DFT results

[Boltzmann equation in r²SCAN+U] rock salt NiO, temperature: 300, grain: 20: mean fractional linewidth ⟨Γ/ω⟩ at room temperature from the r2SCAN+U phonon Boltzmann equation = 1.29 %, proportion of κ_lat due to intermode phonon tunnelling at room temperature (Boltzmann transport, r²SCAN+U) = 0.35 %